First-principles data

According to r²SCAN+rVV10 with HSE06 band edges, interstitial Mn in 2H-WSe2 (P63/mmc) (in the growth that favours it most, with chemical potentials relative to the elements of -1.07 eV for Mn) (remark: a lower state may be missing; not checked against measurements) has a charge-state +2 formation energy (EF at the VB maximum) of 1.32 eV, a charge-state +1 formation energy (EF at the VB maximum) of 2.32 eV, a charge-state 0 formation energy (EF at the VB maximum) of 3.53 eV, a charge-state -1 formation energy (EF at the VB maximum) of 4.93 eV and a formation energy (EF = Eg/2) of 2.82 eV.

At the vdW-DF2 level, tBuNH2 adsorbed on bare Cu(111) (molecularly adsorbed at 1.14 per nm²) shows a shortest bond from adsorbate N to surface Cu of 2.27 Å.

At the PBE0-D3(BJ)/SMD//B3LYP-D4 level, the aqueous cleavage of the Si-O bond of Si(OH)2-O in the ring Si(OH)2O(Si(OH)2O)2 (a cluster model of strained SiO2) by HF with H3O⁺ (3 further explicit waters, etchant at 1 mol/L, its parts already together, associative path) (remark: this method missed its lab check) shows a maximum Gibbs energy rise from the reactants or any minimum to a later transition state at 25 °C of 49.9 kJ mol⁻¹ and a log₁₀(k_TST/s⁻¹) per bond (25 °C, [preassociated etchant] = 1 M) of 4.1.

According to PBE0-D3(BJ)/SMD//B3LYP-D4, the rupture of the Si–N linkage of SiF3–NHSi(OH)3 (a molecular model of silicon nitride) by HF and H3O⁺ acting together in water (3 extra explicit H2O, [preassociated etchant] = 1 M, associative mechanism) (remark: this method missed its lab check) has an Int3 adduct free energy vs. free reactants (25 °C) of -21.3 kJ mol⁻¹, a Gibbs free energy of TS4 (Si–N cleavage and H transfer) relative to the separated reactants at 25 °C of 11.6 kJ mol⁻¹ and a G(product complex) − G(separated reactants) at 25 °C of -48.7 kJ mol⁻¹.

According to r2SCAN, an O atom (bonded to 2 In and 1 Ga; 3.95 Å from the defect) at an O vacancy (charge +2; the missing O was bonded to 3 In and 1 Zn; nearest metals In at 2.2 Å, In at 2.4 Å, In at 2.8 Å, In at 3.3 Å and Zn at 3.5 Å) in amorphous InGaZnO4 of low density (5.53 g/cm³) (remark: such values missed their lab check; a learned potential made the glass; includes a lasting rearrangement of the glass) has a ¹⁷O C_Q of 5.19 MHz and an EFG asymmetry parameter η of 0.10.

According to RPBE//rev-vdW-DF2, the Ta(NH3)Br2*-to-Ta(HBr)(NH2)Br* step on an ε-TaN(10-11) slab terminated by N atoms (remark: this method puts whole depositions too far uphill) has a reaction energy at infinite separation of the adsorbed species of 1.19 eV.

According to r²SCAN+rVV10, the reaction GaCl(g) → GaCl* (adsorption of a growth species) on clean AlN(11-20) surface (1.07 nm² supercell) (remark: charges from the smooth valence density) has a Bader charge of the adsorbed Ga atom of 0.54 e and a Bader charge of the adsorbed Cl atom of -0.74 e.

At the r²SCAN with HSE06 band edges level, Zn_i in GeSi3 (P-4m2, #115) (chemically ordered alloy) (remark: a further charge may be stable; a lower state may be missing; this method missed its lab check) shows a minimum stable charge state of 0.00 e.

At the r2SCAN level, antipolar orthorhombic (Pbca) HfO2 with Ti on 25% of the cation sites (stress-free, one quasi-random Hf24Ti8O64 cell) (remark: not checked against measurements) shows a calculated band-gap energy (counting any defect levels) of 2.96 eV.

At the r2SCAN level, an O atom (bonded to 1 In, 1 Ga and 2 Zn; 3.69 Å from the defect) at interstitial H (charge +1; as a hydroxyl; nearest metals Ga at 2.3 Å, Zn at 2.4 Å, Zn at 2.5 Å, Zn at 2.6 Å and In at 3.1 Å) in amorphous mixed oxide of indium, gallium and zinc in the atomic proportions 1:1:2 (remark: not checked against measurements; a learned potential made the glass; without the cell's charged background, about 0.2 eV higher per unit of positive charge; with the core hole its sign may differ) shows an initial-state O 1s binding energy relative to the average for oxygen in the defect-free film of -0.39 eV and an O 1s BE shift (initial state only, same atom, defective minus pristine) of 0.18 eV.

According to RPBE ΔSCF on r²SCAN+rVV10 geometries, a B atom (bonded to 3 Cl, and to 3 Ru of the surface) of intact adsorbed BCl3 on bare Ru(0001) (coverage 0.99 per nm²) (remark: its lab check passed, but had no case like this; at best metastable, as a reacted form is lower) has a B 1s binding energy (referenced to the Fermi level, calibrated to one measured line) of 192.00 eV.

At the r²SCAN+rVV10 level, an unsupported 5-cation-layer (111) slab cleaved from ferroelectric o-HfO2 (Pca21) (polarization along c, 1 NH2⁻ adsorbed on the positive surface and 1 H⁺ on the negative surface per 45 Å² cell) (remark: not checked against measurements) shows a mean bond length in cation plane 1 from the P+ surface of 2.140 Å, a mean bond length in cation plane 2 from the P+ surface of 2.131 Å, a mean bond length in cation plane 3 from the P+ surface of 2.131 Å, a mean bond length in cation plane 4 from the P+ surface of 2.130 Å and a mean bond length in cation plane 5 from the P+ surface of 2.109 Å.